First-principles data

* Hg₃BeS₄ [I4̄2m]: r²SCAN, Reuss's bound at 300 K Reuss bulk modulus at 300 K by r2SCAN 64.8 GPa
* terbium orthovanadate [I4₁/amd]: r²SCAN change of the mean refractive index with pressure 2.91 10⁻³ per GPa, largest stress-optic coefficient 16.13 per TPa, largest acousto-optic figure of merit for longitudinal sound 3.03 10⁻¹⁵ s³/kg, largest Brillouin figure n⁷p²/ρv 177.5 10⁻⁹ m² s/kg
* langasite-type Ba₃Zn₃(TeO₆)(PO₄)₂: r²SCAN lattice thermal conductivity in its best direction at 300 K by the Boltzmann equation in r2SCAN 2.14 W/(m K)
* chalcopyrite BeGeP₂: derived from AMSET without the carriers' screening of phonons (r²SCAN's bands fitted to HSE06's, with spin-orbit coupling), and from the phonons' Boltzmann equation (r²SCAN) peak figure of merit with electrons at 600 K for the lattice scaled from 300 K 0.065
* Sr₅Ta₄O₁₅ [P3̄c1]: DD-RSH-CAM with spin-orbit coupling calculated excess of the least direct gap over the band gap by DD-RSH-CAM 0.00 eV
* Zr₂TaSi₂ [P4/mbm]: r²SCAN net moment 0.0 μB/atom
* VTeI [I4̄m2]: HSE06 calculated least direct gap 1.18 eV
* titania [Imma]: r²SCAN energy of formation -3.3 eV/atom; vs expt.: TiO2 (phase not stated): formation enthalpy -944.7 kJ/mol (298 K)
* YCu4Si2 [P42/mnm], (201) surface: r²SCAN work function 4.2 eV
* TiGaSi [Cmcm], gap: HSE06, wavelength: 365, period: 100, width: 30, height: 150: Meep, on PBEsol wire-grid extinction ratio at 365 nm 40.9 dB, wire-grid transmittance at 365 nm 63 %
* HgCd₂Te₂Se [Cmc2₁]: r²SCAN+rVV10 net moment 0.0 μB/atom
* BaPb₃Te₄ [Cmmm]: r²SCAN+rVV10 net moment 0.0 μB/atom